Calculated properties

compound; space group; case; functional; volume [A^3/atom]
Hg3MnSe4; #215; opposite spins on successive (111) layers; DFT (PBEsol); 27.6
BaCdNH; P63mc; -; PET-MAD-S 1.6 (machine-learned potential); 18.8
MoN3VZr; #107; -; MACE-MPA-0 (machine-learned potential); 10.8
Y5Ti3Sb8; R-3m; -; MACE-MPA-0 (machine-learned potential); 26.7